Calculated properties

We ran PBEsol on rhombohedral Hf2WAl3 (space group R-3m, no. 166) and found that its lowest Γ-point phonon frequency excluding acoustic modes (imaginary reported as negative) is 97.84 cm^-1, its ρ_ph(300 K) in the ab plane is 58.71 micro-ohm cm, its c-axis ρ_e-ph at room temperature is 24.46 micro-ohm cm, its dimensionless electron–phonon coupling λ_el-ph is 0.465 and its electronic MFP λ_e (T = 300 K) is 3.944 nm.
When tetragonal Ti3MnFe2 (space group P4/mmm, no. 123) is calculated with PET-OMat-S (machine-learned potential), the lowest Γ-point phonon frequency excluding acoustic modes (imaginary reported as negative) is 112.8 cm^-1.
We ran PET-OMAD-S (machine-learned potential) on rhombohedral CsNaS (space group R-3m, no. 166) and found that its lowest Γ-point phonon frequency excluding acoustic modes (imaginary reported as negative) is 45.11 cm^-1.
We ran PBEsol on tetragonal Ti4NiPd (space group P4/mmm, no. 123) and found that its lowest Γ-point phonon frequency excluding acoustic modes (imaginary reported as negative) is 111.1 cm^-1.
When Heusler FeCo2Ga (+2.4% (001) biaxial strain) is calculated with PBEsol, the lowest Γ-point phonon frequency excluding acoustic modes (imaginary reported as negative) is 203.8 cm^-1.
When CuGa3P2Te2 (space group P-4m2) (on the lattice of CuGa3P2Se2) is calculated with HSE06, the lowest Γ-point phonon frequency excluding acoustic modes (imaginary reported as negative) is 36.28 cm^-1.
When ZrNb2Pd3Zn6 (space group Imm2) is calculated with PET-MAD-S 1.6 (machine-learned potential), the lowest Γ-point phonon frequency excluding acoustic modes (imaginary reported as negative) is 34.26 cm^-1.
We ran PBEsol on tetragonal AgAl3As2Se2 (space group P-4m2, no. 115) and found that its lowest Γ-point phonon frequency excluding acoustic modes (imaginary reported as negative) is 35.71 cm^-1.
When Ag2CdTiS2Te2 (space group Fmm2) is calculated with r2SCAN, the lowest Γ-point phonon frequency excluding acoustic modes (imaginary reported as negative) is 33.40 cm^-1.
When tetragonal PbNb2GaSb2 (space group P-4m2, no. 115) (using the GeNb2GaSb2 cell parameters) is calculated with r2SCAN, the lowest Γ-point phonon frequency excluding acoustic modes (imaginary reported as negative) is 88.37 cm^-1.
When TaMo5 (space group Cmmm) is calculated with HISS, the lowest Γ-point phonon frequency excluding acoustic modes (imaginary reported as negative) is 169.5 cm^-1.
When Ga2InN2As (space group P3m1) is calculated with PBEsol, the lowest Γ-point phonon frequency excluding acoustic modes (imaginary reported as negative) is 65.63 cm^-1, the ρ_ph(300 K) in the ab plane is 31.69 micro-ohm cm, the c-axis ρ_e-ph at room temperature is 86.36 micro-ohm cm, the dimensionless electron–phonon coupling λ_el-ph is 0.231 and the electronic MFP λ_e (T = 300 K) is 16.84 nm.
We ran PET-OMAD-S (machine-learned potential) on rhombohedral PbSnO3 (space group R-3, no. 148) (remark: doubtful: it relaxed to a cell whose proportions differ from the given one's by over 8%) and found that its lowest Γ-point phonon frequency excluding acoustic modes (imaginary reported as negative) is 85.10 cm^-1, its average lattice thermal conductivity at room temperature is 4.255 W/m·K, its lattice thermal conductivity perpendicular to the c axis at room temperature is 5.936 W/m·K, its κ_L,c(300 K) is 0.893 W/m·K and its isotopically pure lattice thermal conductivity κ_pure at room temperature, averaged over x, y and z is 4.276 W/m·K.
We ran PBEsol on MgSeO4 (space group Pmn21) and found that its lowest Γ-point phonon frequency excluding acoustic modes (imaginary reported as negative) is 118.0 cm^-1, its direction-averaged optical dielectric constant is 3.122, its average lattice thermal conductivity at room temperature is 4.285 W/m·K, its isotopically pure lattice thermal conductivity κ_pure at room temperature, averaged over x, y and z is 4.325 W/m·K and its static refractive index n(0) averaged over directions is 1.767.
We ran rev-vdW-DF2 on ZrTaRu2 (space group P4/mmm) and found that its lowest Γ-point phonon frequency excluding acoustic modes (imaginary reported as negative) is 83.42 cm^-1.
When hexagonal CaCu2Al (space group P63/mmc, no. 194) is calculated with HSE06, the lowest Γ-point phonon frequency excluding acoustic modes (imaginary reported as negative) is 53.57 cm^-1.